Calculated properties

compound	functional	remark	log₁₀[k∞(100 °C)/(cm³ molec⁻¹ s⁻¹)]	log₁₀[k∞(200 °C)/(cm³ molec⁻¹ s⁻¹)]	log₁₀[k∞(300 °C)/(cm³ molec⁻¹ s⁻¹)]	log₁₀[k∞(400 °C)/(cm³ molec⁻¹ s⁻¹)]
the gas-phase ligand exchange TaF5 + SiH2Cl2 → TaClF4 + SiH2ClF	transition-state theory with Eckart tunneling on CCSD(T)//ωB97X-D3(BJ)	not checked against measurements; its basis overbinds saddles with such heavy atoms, so the barrier is probably too low	-19.7	-18.6	-17.9	-17.4